Relaxed structures from a DFT study of a Ga vacancy near the interface of pseudomorphic Al0.25Ga0.75N on GaN(0001)

They can include metastable forms and reference structures, such as a clean host or a free molecule. Learned potentials proposed many of the starting structures, and made any amorphous part.

A periodic cell (Al40Ga279N320, charge -2, net moment 1 μB), relaxed in HSE06:
639
Lattice="12.7344 11.0283 0 -12.7344 11.0283 0 0 0 25.7721" pbc="T T T"
N -0.223 1.97 0.625
N -9.396 12.974 0.594
N -4.771 4.591 0.718
N -1.588 4.604 0.718
N 1.598 4.611 0.712
N 4.791 4.636 0.721
N -6.36 7.348 0.672
N -3.181 7.355 0.715
N 0.003 7.357 0.672
N 3.185 7.367 0.715
N 6.371 7.367 0.671
N -11.157 9.951 0.66
N -7.957 10.105 0.711
N -4.77 10.102 0.716
N -1.592 10.108 0.716
N 1.593 10.112 0.716
N 4.774 10.113 0.716
N 7.961 10.109 0.717
N 11.129 10.092 0.712
N -6.339 12.859 0.722
N -3.176 12.859 0.671
N 0.002 12.868 0.716
N 3.184 12.867 0.671
N 6.368 12.866 0.716
N 9.545 12.862 0.674
N -4.78 15.62 0.717
N -1.599 15.607 0.716
N 1.59 15.619 0.717
N 4.786 15.612 0.717
N -0.029 18.343 0.673
N -3.192 18.374 0.716
N 3.204 18.359 0.721
Ga 3.19 3.629 1.331
Ga -3.173 3.666 1.341
Ga -4.78 6.437 1.339
Ga -1.585 6.442 1.341
Ga 1.596 6.437 1.34
Ga 4.785 6.446 1.342
Ga -9.593 9.23 1.338
Ga -6.384 9.192 1.336
Ga 0 9.186 1.339
Ga 6.37 9.189 1.34
Ga -4.773 11.947 1.34
Ga 7.963 11.947 1.341
Ga -8.025 11.967 1.324
Ga -1.595 11.951 1.339
Ga 1.597 11.953 1.339
Ga 4.77 11.953 1.339
Ga -6.386 14.693 1.342
Ga -3.193 14.691 1.338
Ga 3.184 14.705 1.337
Ga -4.786 17.459 1.338
Ga -1.593 17.453 1.341
Ga 1.586 17.482 1.328
Ga 4.781 17.463 1.339
Ga 0.034 20.224 1.331
Ga 0.031 3.714 1.382
Ga -3.187 9.191 1.352
Ga 3.184 9.194 1.352
Ga 9.554 9.18 1.353
Ga 11.121 11.904 1.369
Ga -0.001 14.708 1.35
Ga 6.372 14.703 1.352
N -3.184 3.675 3.3
N -0.004 3.689 3.317
N 3.186 3.689 3.301
N -4.777 6.434 3.298
N -1.592 6.439 3.299
N 1.59 6.44 3.3
N 4.778 6.445 3.303
N -9.55 9.185 3.305
N -6.368 9.187 3.298
N -3.184 9.191 3.306
N 0 9.191 3.298
N 3.183 9.195 3.307
N 6.366 9.192 3.299
N 9.546 9.187 3.308
N -7.959 11.948 3.297
N -4.77 11.946 3.301
N -1.592 11.948 3.298
N 1.593 11.95 3.297
N 7.956 11.949 3.3
N 11.127 11.944 3.308
N 4.772 11.95 3.298
N -6.369 14.705 3.303
N -3.187 14.698 3.298
N -0.001 14.703 3.305
N 3.183 14.702 3.297
N 6.368 14.703 3.307
N -4.781 17.462 3.298
N -1.598 17.454 3.302
N 1.588 17.46 3.295
N 4.78 17.457 3.3
N -0.012 20.204 3.3
N -11.161 11.958 3.482
Ga 0.024 1.822 3.925
Ga -4.773 4.596 3.931
Ga -1.59 4.596 3.936
Ga 1.602 4.588 3.935
Ga 4.767 4.592 3.925
Ga -6.371 7.356 3.932
Ga -3.185 7.353 3.932
Ga 0.001 7.351 3.935
Ga 3.184 7.351 3.932
Ga 6.367 7.354 3.936
Ga -7.975 10.118 3.919
Ga -4.784 10.11 3.929
Ga -1.593 10.11 3.931
Ga 1.59 10.111 3.932
Ga 4.776 10.111 3.932
Ga 7.961 10.11 3.933
Ga 11.154 10.104 3.934
Ga -11.15 10.151 3.886
Ga -9.591 12.849 3.892
Ga -6.383 12.86 3.92
Ga -3.189 12.864 3.935
Ga -0.001 12.867 3.931
Ga 3.182 12.869 3.935
Ga 6.367 12.866 3.933
Ga 9.553 12.865 3.94
Ga -4.782 15.62 3.927
Ga -1.597 15.622 3.931
Ga 1.591 15.63 3.927
Ga 4.774 15.627 3.931
Ga -3.185 18.377 3.931
Ga -0.001 18.386 3.928
Ga 3.18 18.392 3.92
N -0.034 1.857 5.92
N -4.777 4.596 5.892
N -1.599 4.604 5.896
N 1.589 4.6 5.898
N 4.778 4.604 5.892
N -6.367 7.351 5.893
N -3.186 7.355 5.892
N -0.002 7.356 5.894
N 3.182 7.356 5.893
N 6.367 7.356 5.895
N -11.147 10.082 5.905
N -7.959 10.108 5.891
N -4.776 10.109 5.891
N -1.592 10.11 5.892
N 1.59 10.111 5.892
N 4.774 10.111 5.892
N 7.956 10.111 5.893
N 11.137 10.109 5.898
N -9.53 12.882 5.907
N -6.362 12.867 5.889
N -3.182 12.865 5.894
N -0.001 12.865 5.891
N 3.182 12.866 5.893
N 6.363 12.866 5.893
N 9.54 12.868 5.897
N -4.776 15.624 5.89
N -1.595 15.619 5.892
N 1.591 15.621 5.889
N 4.775 15.62 5.892
N -3.187 18.379 5.893
N -0.006 18.372 5.893
N 3.185 18.372 5.889
Ga -3.184 3.677 6.524
Ga -0.004 3.678 6.528
Ga 3.186 3.673 6.519
Ga -4.778 6.435 6.522
Ga -1.595 6.436 6.525
Ga 1.591 6.431 6.524
Ga 4.775 6.433 6.522
Ga -9.558 9.191 6.514
Ga -6.375 9.194 6.518
Ga -3.188 9.193 6.522
Ga -0.002 9.191 6.524
Ga 3.182 9.191 6.524
Ga 6.367 9.192 6.524
Ga 9.552 9.191 6.523
Ga -11.144 11.947 6.451
Ga -4.78 11.948 6.519
Ga -1.593 11.948 6.523
Ga 1.59 11.948 6.524
Ga 4.773 11.948 6.524
Ga 7.956 11.948 6.525
Ga 11.139 11.949 6.528
Ga -7.964 11.951 6.514
Ga -6.371 14.703 6.517
Ga -3.187 14.704 6.521
Ga -0.001 14.705 6.521
Ga 3.182 14.707 6.522
Ga 6.366 14.705 6.523
Ga -4.777 17.46 6.522
Ga -1.593 17.46 6.521
Ga 1.591 17.464 6.517
Ga 4.772 17.462 6.519
Ga 0.004 20.217 6.519
N -3.186 3.678 8.485
N -0.003 3.685 8.494
N 3.183 3.684 8.486
N -4.776 6.433 8.482
N -1.594 6.437 8.484
N 1.59 6.438 8.484
N 4.774 6.436 8.483
N -9.548 9.186 8.486
N -6.366 9.189 8.481
N -3.184 9.192 8.485
N -0.001 9.193 8.483
N 3.182 9.193 8.486
N 6.364 9.192 8.484
N 9.546 9.189 8.486
N -11.146 11.948 8.458
N -7.955 11.945 8.484
N -4.775 11.947 8.481
N -1.592 11.948 8.482
N 1.59 11.948 8.483
N 4.773 11.948 8.483
N 7.954 11.948 8.485
N 11.134 11.945 8.491
N -6.368 14.705 8.483
N -3.185 14.704 8.482
N -0.001 14.704 8.484
N 3.182 14.704 8.482
N 6.366 14.704 8.485
N -4.778 17.461 8.482
N -1.595 17.459 8.482
N 1.59 17.46 8.48
N 4.775 17.459 8.481
N -0.007 20.214 8.486
Ga 0.005 1.834 9.097
Ga -4.776 4.596 9.115
Ga -1.594 4.597 9.117
Ga 1.593 4.598 9.114
Ga 4.772 4.596 9.113
Ga -6.37 7.353 9.11
Ga -3.186 7.352 9.115
Ga -0.001 7.353 9.113
Ga 3.183 7.352 9.115
Ga 6.366 7.353 9.112
Ga -11.145 10.117 9.094
Ga -7.96 10.11 9.109
Ga -4.78 10.111 9.113
Ga -1.593 10.111 9.115
Ga 1.589 10.111 9.116
Ga 4.775 10.111 9.116
Ga 7.957 10.11 9.116
Ga 11.142 10.108 9.114
Ga -9.558 12.863 9.091
Ga -6.371 12.865 9.111
Ga -3.186 12.866 9.111
Ga -0.002 12.866 9.115
Ga 3.182 12.868 9.114
Ga 6.365 12.866 9.117
Ga 9.549 12.866 9.115
Ga -4.777 15.623 9.113
Ga -1.595 15.624 9.114
Ga 1.591 15.626 9.113
Ga 4.773 15.625 9.114
Ga -3.185 18.378 9.114
Ga -0.002 18.381 9.11
Ga 3.182 18.381 9.111
N -0.002 1.836 11.067
N -4.776 4.597 11.075
N -1.598 4.599 11.077
N 1.593 4.6 11.076
N 4.773 4.598 11.074
N -6.368 7.352 11.068
N -3.185 7.351 11.075
N -0.002 7.354 11.071
N 3.182 7.351 11.075
N 6.366 7.353 11.07
N -11.147 10.111 11.065
N -7.957 10.11 11.073
N -4.779 10.111 11.074
N -1.591 10.111 11.075
N 1.588 10.112 11.076
N 4.776 10.112 11.076
N 7.954 10.111 11.076
N 11.142 10.11 11.076
N -9.553 12.867 11.06
N -6.367 12.865 11.073
N -3.184 12.866 11.069
N -0.001 12.863 11.075
N 3.182 12.866 11.07
N 6.365 12.864 11.076
N 9.547 12.868 11.072
N -4.774 15.625 11.074
N -1.595 15.624 11.074
N 1.593 15.623 11.074
N 4.771 15.624 11.074
N -3.185 18.377 11.075
N -0.002 18.378 11.069
N 3.182 18.376 11.073
Ga -3.186 3.675 11.711
Ga -0.001 3.675 11.693
Ga 3.182 3.672 11.703
Ga -4.779 6.435 11.71
Ga -1.592 6.435 11.711
Ga 1.589 6.435 11.71
Ga 4.776 6.434 11.709
Ga -9.554 9.192 11.69
Ga -6.369 9.189 11.707
Ga -3.186 9.191 11.698
Ga -0.002 9.189 11.711
Ga 3.182 9.191 11.7
Ga 6.366 9.188 11.711
Ga 9.55 9.19 11.698
Ga -11.142 11.948 11.698
Ga -7.965 11.949 11.701
Ga -4.776 11.949 11.708
Ga -1.596 11.949 11.711
Ga 1.592 11.949 11.712
Ga 4.772 11.949 11.712
Ga 7.959 11.949 11.711
Ga 11.141 11.949 11.704
Ga -6.369 14.704 11.696
Ga -3.185 14.702 11.709
Ga -0.001 14.705 11.699
Ga 3.182 14.703 11.71
Ga 6.365 14.705 11.699
Ga -4.779 17.462 11.709
Ga -1.591 17.463 11.709
Ga 1.589 17.463 11.708
Ga 4.775 17.463 11.708
Ga 0.001 20.217 11.703
N -0.002 3.677 13.644
N -9.552 9.19 13.642
N -3.184 9.191 13.648
N 3.182 9.192 13.649
N 9.548 9.19 13.648
N -6.368 14.705 13.646
N -0.001 14.704 13.648
N 6.366 14.705 13.649
N -3.186 3.642 13.673
N 3.183 3.642 13.667
N -4.806 6.451 13.672
N -1.563 6.452 13.673
N 1.56 6.453 13.672
N 4.804 6.452 13.671
N -6.367 9.155 13.67
N -0.001 9.157 13.673
N 6.365 9.156 13.673
N -11.114 11.965 13.664
N -7.99 11.965 13.666
N -4.746 11.965 13.67
N -1.623 11.965 13.673
N 1.621 11.965 13.674
N 4.744 11.965 13.674
N 7.987 11.965 13.673
N 11.111 11.965 13.668
N -3.185 14.669 13.671
N 3.182 14.669 13.672
N -4.807 17.479 13.671
N -1.564 17.478 13.671
N 1.56 17.478 13.67
N 4.805 17.478 13.671
N -0.001 20.183 13.667
Ga -0.001 1.839 14.282
Ga -4.778 4.595 14.289
Ga -1.591 4.594 14.286
Ga 1.589 4.594 14.283
Ga 4.775 4.594 14.284
Al -6.368 7.352 14.273
Ga -3.185 7.354 14.288
Al -0.001 7.353 14.274
Ga 3.183 7.354 14.288
Al 6.366 7.352 14.274
Ga -11.142 10.109 14.28
Ga -7.962 10.109 14.281
Ga -4.775 10.109 14.287
Ga -1.595 10.109 14.289
Ga 1.592 10.109 14.29
Ga 4.773 10.109 14.29
Ga 7.959 10.108 14.288
Ga 11.14 10.109 14.283
Al -9.552 12.866 14.266
Ga -6.369 12.868 14.284
Al -3.185 12.867 14.274
Ga -0.002 12.869 14.29
Al 3.182 12.867 14.276
Ga 6.366 12.869 14.29
Al 9.55 12.866 14.272
Ga -4.778 15.623 14.287
Ga -1.592 15.623 14.288
Ga 1.589 15.623 14.288
Ga 4.776 15.623 14.289
Ga -3.185 18.382 14.287
Al -0.001 18.381 14.271
Ga 3.182 18.383 14.284
N -0.001 1.873 16.237
N -4.807 4.578 16.245
N -1.563 4.579 16.242
N 1.56 4.579 16.239
N 4.805 4.579 16.24
N -6.368 7.351 16.167
N -3.185 7.388 16.244
N -0.002 7.354 16.169
N 3.183 7.389 16.243
N 6.367 7.353 16.169
N -11.113 10.091 16.236
N -7.99 10.091 16.237
N -4.745 10.092 16.242
N -1.623 10.092 16.245
N 1.621 10.093 16.246
N 4.744 10.092 16.246
N 7.987 10.092 16.244
N 11.111 10.092 16.239
N -9.552 12.867 16.161
N -6.367 12.902 16.239
N -3.184 12.867 16.168
N -0.001 12.901 16.246
N 3.182 12.867 16.171
N 6.366 12.902 16.246
N 9.549 12.867 16.167
N -4.806 15.606 16.242
N -1.562 15.605 16.244
N 1.56 15.605 16.244
N 4.805 15.605 16.244
N -3.185 18.415 16.243
N -0.001 18.379 16.165
N 3.183 18.414 16.239
Ga -3.184 3.668 16.848
Al -0.001 3.676 16.84
Ga 3.183 3.667 16.843
Ga -1.586 6.438 16.849
Ga 1.584 6.438 16.847
Ga 4.782 6.437 16.848
Al -9.552 9.19 16.838
Ga -6.368 9.182 16.846
Al -3.185 9.191 16.846
Al 3.183 9.19 16.846
Al 9.55 9.19 16.843
Ga -11.136 11.951 16.842
Ga -7.967 11.951 16.843
Ga -4.77 11.952 16.848
Ga 7.966 11.952 16.849
Ga 11.135 11.951 16.845
Al -6.368 14.704 16.841
Al -0.001 14.705 16.846
Al 6.366 14.705 16.847
Ga -4.784 17.465 16.85
Ga -1.585 17.466 16.848
Ga 1.584 17.466 16.847
Ga 4.781 17.466 16.848
Ga 0 20.21 16.844
Ga -4.784 6.438 16.85
Ga -0.001 9.182 16.851
Ga 6.367 9.182 16.851
Ga -1.601 11.952 16.851
Ga 1.598 11.952 16.852
Ga 4.767 11.952 16.852
Ga -3.185 14.696 16.85
Ga 3.182 14.697 16.851
N -0.002 3.676 18.729
N -9.551 9.188 18.726
N -3.184 9.19 18.736
N 3.183 9.191 18.737
N 9.548 9.189 18.732
N -6.367 14.705 18.73
N -0.001 14.705 18.737
N 6.367 14.705 18.738
N -3.185 3.639 18.803
N 3.183 3.64 18.795
N -4.808 6.452 18.805
N -1.56 6.453 18.804
N 1.558 6.454 18.8
N 4.807 6.453 18.802
N -6.366 9.151 18.799
N -0.001 9.154 18.806
N 6.366 9.153 18.805
N -11.111 11.966 18.793
N -7.991 11.966 18.794
N -4.743 11.965 18.801
N -1.625 11.967 18.806
N 1.624 11.967 18.807
N 4.742 11.967 18.807
N 7.99 11.966 18.804
N 11.109 11.966 18.799
N -3.185 14.667 18.805
N 3.183 14.668 18.806
N -4.809 17.48 18.804
N -1.561 17.479 18.802
N 1.558 17.479 18.8
N 4.808 17.48 18.802
N -0.001 20.179 18.796
Ga 0.002 1.844 19.408
Ga -4.782 4.591 19.414
Ga -1.585 4.59 19.41
Ga 1.585 4.591 19.405
Ga 4.782 4.59 19.409
Al -6.368 7.353 19.411
Ga -3.184 7.36 19.414
Al 0 7.352 19.411
Ga 3.183 7.359 19.413
Al 6.366 7.351 19.412
Ga -11.136 10.105 19.406
Ga -7.967 10.105 19.405
Ga -4.771 10.106 19.413
Ga -1.6 10.106 19.414
Ga 1.598 10.106 19.414
Ga 4.768 10.105 19.414
Ga 7.966 10.105 19.413
Ga 11.136 10.104 19.407
Al -9.551 12.865 19.402
Ga -6.369 12.874 19.409
Al -3.186 12.866 19.412
Ga -0.001 12.876 19.415
Al 3.183 12.868 19.413
Ga 6.368 12.875 19.414
Al 9.551 12.866 19.409
Ga -4.785 15.618 19.414
Ga -1.587 15.62 19.415
Ga 1.584 15.622 19.415
Ga 4.782 15.621 19.415
Ga -3.184 18.388 19.413
Al 0 18.381 19.408
Ga 3.182 18.39 19.41
N -6.367 7.351 21.297
N -0.001 7.353 21.298
N 6.366 7.352 21.298
N -9.549 12.866 21.281
N -3.185 12.866 21.299
N 3.183 12.867 21.301
N 9.55 12.867 21.295
N -0.001 18.378 21.291
N 0.001 1.875 21.358
N -4.806 4.576 21.369
N -1.561 4.577 21.364
N 1.557 4.58 21.353
N 4.809 4.578 21.358
N -3.184 7.39 21.369
N 3.183 7.39 21.367
N -11.11 10.088 21.351
N -7.99 10.087 21.35
N -4.744 10.091 21.366
N -1.625 10.091 21.369
N 1.624 10.091 21.37
N 4.742 10.091 21.369
N 7.99 10.091 21.367
N 11.106 10.089 21.355
N -6.366 12.905 21.358
N -0.001 12.904 21.37
N 6.368 12.904 21.37
N -4.81 15.604 21.368
N -1.561 15.604 21.368
N 1.559 15.606 21.369
N 4.808 15.605 21.369
N -3.185 18.417 21.366
N 3.183 18.415 21.36
Ga -3.181 3.666 21.978
Al 0.004 3.676 21.967
Ga 3.182 3.665 21.968
Ga -4.785 6.439 21.978
Ga -1.584 6.436 21.977
Ga 1.585 6.434 21.976
Ga 4.782 6.433 21.979
Al -9.551 9.192 21.973
Ga -6.373 9.183 21.978
Al -3.187 9.191 21.978
Ga -0.001 9.181 21.977
Al 3.184 9.189 21.977
Ga 6.368 9.18 21.977
Al 9.553 9.19 21.976
Ga -11.126 11.946 21.975
Ga -7.968 11.948 21.97
Ga 11.137 11.947 21.968
Ga -4.774 11.953 21.98
Ga -1.602 11.953 21.977
Ga 1.599 11.953 21.977
Ga 4.768 11.953 21.977
Ga 7.97 11.951 21.977
Al -6.372 14.701 21.98
Ga -3.187 14.695 21.979
Al -0.001 14.707 21.979
Ga 3.183 14.699 21.979
Al 6.368 14.706 21.978
Ga -4.784 17.464 21.978
Ga -1.582 17.468 21.978
Ga 1.583 17.472 21.981
Ga 4.78 17.47 21.98
Ga 0.002 20.211 21.975
N -9.541 9.188 23.845
N -3.178 3.634 23.932
N 0.004 3.68 23.852
N 3.178 3.651 23.899
N -4.807 6.45 23.931
N -1.556 6.452 23.931
N 1.557 6.457 23.928
N 4.809 6.454 23.929
N -6.364 9.147 23.927
N -3.183 9.19 23.868
N 0 9.152 23.931
N 3.184 9.193 23.868
N 6.366 9.152 23.93
N 9.546 9.188 23.866
N -11.099 11.964 23.911
N -7.987 11.956 23.9
N -4.743 11.966 23.929
N -1.626 11.968 23.931
N 1.626 11.969 23.931
N 4.742 11.969 23.931
N 7.996 11.967 23.931
N 11.109 11.961 23.914
N -6.374 14.701 23.868
N -3.187 14.663 23.931
N -0.001 14.706 23.869
N 3.184 14.667 23.932
N 6.37 14.704 23.869
N -4.813 17.479 23.93
N -1.56 17.478 23.928
N 1.557 17.485 23.931
N 4.81 17.481 23.93
N -0.013 20.175 23.906
Ga 0.032 1.826 24.492
Ga -4.775 4.591 24.538
Ga -1.575 4.586 24.538
Ga 1.595 4.586 24.535
Al -6.369 7.354 24.547
Ga -3.183 7.357 24.536
Al 0.002 7.351 24.545
Ga 3.185 7.355 24.535
Al 6.365 7.35 24.546
Ga -7.974 10.111 24.539
Ga -4.777 10.108 24.537
Ga -1.598 10.107 24.536
Ga 1.596 10.108 24.536
Ga 4.772 10.107 24.536
Ga 7.967 10.105 24.537
Ga 11.148 10.101 24.534
Al -3.19 12.864 24.546
Ga -0.001 12.875 24.536
Al 3.184 12.87 24.545
Ga 6.371 12.872 24.536
Al 9.563 12.861 24.546
Ga -4.791 15.614 24.539
Ga -1.592 15.622 24.538
Ga 1.586 15.631 24.539
Ga 4.781 15.627 24.538
Ga -3.184 18.383 24.537
Ga 4.766 4.581 24.551
Ga -11.134 10.108 24.589
Al -9.543 12.87 24.579
Ga -6.388 12.863 24.553
Al -0.001 18.392 24.555
Ga 3.182 18.406 24.552
